Computed values

Within PW91, orthorhombic AgAu2 (space group Immm, No. 71) is found to have a density of states within about 0.4 eV of the Fermi level of 0.261 states/eV per atom.